DFT results

r2SCAN+U gives MgV3O7 in Pnma an incompressibility of 80 GPa.
DFT-r2SCAN gives trigonal SrIrTeO6 in P312 a crystallographic density D_x of 6.51 g/cc, an energy above the lowest-energy combination of other phases of 28 meV atom⁻¹ and a cohesive energy of 4.73 eV per atom.